TiGe in F-43m | GW (G0W0 from PBEsol) | calculated E_g^dir: 0.393 eV
ordered Ga0.5Al0.5Sb in P3m1 | DFT (LDA) (remark: doubtful: the gap is so narrow that the bands may be crossed or inverted) | calculated E_g^dir: 0.121 eV
ordered In0.5Ga0.5As in P3m1, using the InGaSb2 cell parameters | r2SCANh (remark: doubtful: the k-mesh, or the interpolation on it, may be too coarse) | calculated E_g^dir: 0.210 eV; vs experiment: unstrained In0.5Ga0.5As (alloy, F-43m): band gap 0.75 eV
KZnP in P63/mmc, (0001) biaxial strain, ε = +2% | PBE+D4 | calculated E_g^dir: 0.862 eV